Calculated properties

Ni at the coincidence heterointerface of Ir(111) on Si-terminated 3C-SiC(111), most compressed Ir site, solute density 1/0.77 nm⁻², coincidence cell 4:3, twist 30°, ε(SiC) = 1.9%, 1.9% by r2SCAN meta-GGA (remark: not checked against measurements; an idealized interface, with no sites tried inside the SiC) => segregation energy relative to a substitutional site in bulk Ir (negative = favorable segregation) -0.02 eV
Cu impurity at the Σ9 (114)[1-10] symmetric tilt grain boundary in face-centered cubic Ir, solute swapped for an Ir atom 3.0 Å from the plane of the boundary, one per 1.25 nm² of boundary area by r2SCAN meta-GGA (remark: this method missed its lab check) => segregation energy relative to a substitutional site in bulk Ir (negative = favorable segregation) -0.35 eV
interfacial Si in the Ir(111)/Si3N4(0001) coincidence interface (beta polymorph of Si3N4), 1 solute per 1.60 nm², 25:3 surface unit cell match, twist angle 30°, Si3N4 strain 3.2% and 3.2% by r2SCAN meta-GGA (remark: not checked against measurements; an idealized interface, with no sites tried inside the Si3N4) => solute segregation energy to the lowest-energy site from a substitutional site in bulk Ir (negative if bound) -1.38 eV